Crystal & Symmetry & System & Method & Remark & Result & experimental value \\
\hline
V₃Mo₂Ru & Cmmm & (010) face, 12.8 Å thin film & PET-MAD-S 1.6 (machine-learned potential) & - & γ_surf 2.85 J/m2 & - \\
Mn₂FeB₂ & P4/mbm & point defect S_{B}, with 25% sulfur & SCAN & - & DOS near EF (about ±0.4 eV) 0.419 states/eV per atom; spin polarization P close to the Fermi level 9.54 %; total spin moment ms of the cell 15.54 μ_B; highest spin magnetic moment among all atomic sites 3.118 μ_B & - \\
Sr2AuGe3 & Fmmm & Ag substituting for Au, 1 in 4 & HSE06 & - & energy of substitution 0.68 eV & - \\
HfAg₃S₄ & P4̄3m & point defect Sc_{Hf}, 1-in-4 replacement & HISS & - & DOS near EF (about ±0.4 eV) 0.630 states/eV per atom & - \\
Hf2Zr3N4 & P-3m1 & - & LDA & - & DOS near EF (about ±0.2 eV) 0.515 states/eV per atom & - \\
Rh2InSn & I4/mmm & (100) surface, 8.7 Å film & r²SCAN & - & γ_surf 0.96 J/m2 & - \\
Hf₂TiSiC₄ & P3m1 & (112̄0) face, 8.5 Å thin film & r²SCAN+D3(BJ)+SOC & - & theoretical Eg 0.97 eV & - \\
Sc2Ti2BiSb & I4mm & neutral Sc-on-Bi antisite, 30-atom cell & MS-B86bl & - & DOS near EF (about ±0.4 eV) 1.098 states/eV per atom & - \\
Zr₇C₂N₅ & C2/m & neutral point defect Hᵢ, 42-site supercell & r²SCAN & - & DOS near EF (about ±0.4 eV) 0.276 states/eV per atom & - \\
GaPSe₄ & P4̄2c & point defect Te_{Se}, 1-in-32 replacement & r²SCAN+D3(BJ) & - & energy of substitution 0.50 eV & - \\
Pt3Ag5 & P4/mmm & - & PBEsol & - & enthalpy of formation 0.01 eV per atom & - \\
Mo₃Ag & Cmmm & neutral point defect V_{Ag}, in the molybdenum-rich limit, using a cell of 36 atoms & r²SCAN & - & formation energy E_f 2.16 eV & - \\
CuAlSeTe & Cc & (010) face, 16.3 Å thin film & HSE06 & - & IP 5.81 eV & - \\
Ni₇PtAl₄ & Pm & - & PBEsol & - & atomic volume 11.7 A^3/atom & - \\
GeO & Imm2 & - & LDA & doubtful: it includes the strain energy of another functional's geometry & enthalpy of formation -1.31 eV per atom & GeO (phase not stated): formation enthalpy -261.9 kJ/mol, or -1.357 eV/atom (298 K) \\
CsCl-type ScAu & - & (110) face, 9.5 Å thin film & r²SCAN+SOC & - & DOS near EF (about ±0.2 eV) 0.795 states/eV per atom & - \\
ScZrGe & P4/nmm & (001) surface, 22.5 Å film & HISS & doubtful: it includes the strain energy of another functional's geometry & γ_surf 1.02 J/m2 & - \\
Al₄PAs₃ & P3m1 & point defect Se_{As} (site 2 of 3), 1-in-12 replacement & PBEsol & - & theoretical maximum bandgap in the neighbourhood of the Fermi energy 1.390 eV; theoretical HOMO-LUMO energy gap ΔEHL 0.000 eV & - \\
ScTi2Ga4 & I4/mmm & neutral Ga-on-Sc antisite, 28-atom cell, from the pure elements & MACE-MPA-0 (machine-learned potential) & - & formation energy E_f 2.04 eV & - \\
RbKC2 & Pnma & (010) surface, 11.4 Å film & r²SCAN & - & theoretical smallest valence-to-conduction band gap at the same k-point 3.197 eV & - \\
ScTiPd₂ & P4/mmm & neutral point defect V_{Ti}, 32-site supercell & r²SCAN & - & average outward displacement of the defect's nearest neighbors 0.154 angstrom; maximum atomic displacement in the host lattice 0.154 angstrom & - \\
Sr₂As & I4/mmm & (100) face, 4.8 Å thin film & PET-OMat-S (machine-learned potential) & - & γ_surf 0.16 J/m2 & - \\
Co2GaGe2 & P-3m1 & (0001) surface, 4.7 Å film & LDA & - & DOS near EF (about ±0.2 eV) 0.733 states/eV per atom & - \\
Hf₂NiGeSi & C2/m & (010) face, 3.9 Å thin film & r²SCAN & - & mean nearest-neighbour (NN) spacing 2.494 angstrom; film thickness t from the outermost nuclear positions 2.628 angstrom; minimum interatomic distance 2.350 angstrom & - \\